Computed values

- SrIr2Si2, slab cut parallel to the (100) plane, with a thickness of about 8 Å, orientation given in the ordered crystal's own axes: DFT (PBEsol) WF 3.82 eV
- V4GeSiN2 in #187, (11-20) face, thickness t = 4.4 Å: DFT (r2SCAN) WF 4.03 eV